Calculated properties

| Formula | Functional | Remark | Ideal work of separation [J/m²] |
|---|---|---|---|
| cubic Ir (100)/cubic RuS$_{2}$ (100) | r2SCAN+rVV10 | this method failed a lab check: work of separation | 3.23 |